First-principles data

| compound | case | functional | remark | net areal density of Mo atoms added per cycle at 400 °C [atoms/nm²] |
|---|---|---|---|---|
| thermal ALD Mo on Mo(110), pulse sequence Mo(CH2CHCHCH2)3 → O2 → NH3 | doses: 10 Pa for 2 s then 100 Pa for 10 s then 100 Pa for 10 s, with 5 s purges | a mean-field microkinetic model on optB88-vdW//rev-vdW-DF2 (worse than guessing on published processes) | this model missed its lab check; depends on steps whose barriers are unknown; the precursor already loosens a ligand as it lands; the model has no sink for the precursor's carbon, so any that stays limits growth; saturation is unsure, as dense layers rebuild the surface; self-limited growth, with solid MoO2 favoured | 1.8 |